Calculated properties

Q: What does HSE06 give for a neutral nitrogen vacancy in Ga3NAs2 [Pmm2, no. 25] (simulation box of 24 atoms)?
A: The calculated energy of the lowest unoccupied state relative to the highest occupied state is 0.000 eV.